- Cd3Pb4S5Te2 (P1), neutral vacancy on the cadmium sublattice (VCd) (site 3 of 3), 28-atom cell, from the pure elements: MS-B86bl (remark: doubtful: it includes the strain energy of another functional's geometry) formation energy 1.61 eV
- V2TaZrGe2 (P4mm), neutral tantalum antisite on the vanadium site (Ta_V), 24-atom cell, from the pure elements: HSE (remark: doubtful: it includes the strain energy of another functional's geometry) formation energy 0.34 eV
- Zn5Ag7Sr (C2), neutral vacancy on the silver sublattice (VAg) (next to 7 Ag, 1 Sr and 6 Zn), 26-atom cell, from the pure elements: r²SCAN formation energy 0.85 eV
- ZnCd6MgSe8 (P-42m), neutral vacancy on the cadmium sublattice (VCd) (site 1 of 3), 32-atom cell, from the pure elements: HSE (remark: doubtful: it includes the strain energy of another functional's geometry) formation energy 4.62 eV